Simulation summary

RhZnSn (space group F-43m), neutral Rh-on-Zn antisite, 24-atom cell
functional: r2SCAN
mean outward shift of the defect site's first shell of neighbours: 0.016 Å
largest shift of a host atom: 0.044 Å

rhombohedral YLaPS (space group R3m), neutral S-site vacancy, supercell size: 52 atoms
functional: r2SCAN
mean outward shift of the defect site's first shell of neighbours: 0.029 Å
largest shift of a host atom: 0.047 Å